Computed values

aluminum nitride, (Li(Al)–Sc(Al)) defect complex, charge 0, spin 1, about Cs symmetry, nucleus: N with 3 Al at 1.88 to 1.91 Å and 1 Li at 2.16 Å, with the most spin, mean of 2 alike by DFT-HSE06 => isotropic ¹⁴N hyperfine coupling a 10.2 MHz, axial ¹⁴N hyperfine coupling b (A∥ = a + 2b) 17.0 MHz, quadrupole coupling eQVzz/h of ¹⁴N 5.38 MHz, field-gradient asymmetry η 0.02, net spin on the atom (in its Voronoi cell) 0.727 electrons, net s spin on the atom (in its PAW sphere) 0.017 electrons